DFT results

We ran HSE06 hybrid DFT on KMg4P3 (R-3m) and found that its E_f is -0.7 eV atom⁻¹.